Computed values

According to transition-state theory on rev-vdW-DF2//r2SCAN+rVV10 (no better than guessing on published processes), the initial uptake of trichloro(cyclopentadienyl)hafnium after the inhibitor bis(dimethylamino)dimethylsilane (100 Pa; a layer with a one-molecule gap in each cell wherever it stays) on bare tungsten(110) versus amorphous SiO2, OH coverage 4.1 nm⁻² (precursor supplied at 10 Pa) (remark: this method missed its lab check on sticking probabilities; first steps on ideal surfaces, not a film's selectivity; one patch of a glass that a learned potential made; the slab has a lower form; this approach missed its lab check on selectivity; uptake on SiO2 may be too high; uptake on W(110) may be too high) has a log10 of the ratio of the uptake rate on W(110) to that on SiO2 at 150 °C of 6.4 and a log10 of the ratio of the uptake rate on W(110) to that on SiO2 at 250 °C of 6.2.